{"formula": "Ca₆Ba", "sg": "R-3", "case": "(10-10)-oriented surface, 14.2 Å film", "xc": "vdW-DF2", "calculated E_g [eV]": 0.00}